crystal	symmetry	system	functional	least vertical distance from the electrons' band to the next, near its edge, in HSE06, up to 5 eV [eV]
ZrSeS	No. 156	carriers: electrons	HSE06	2.27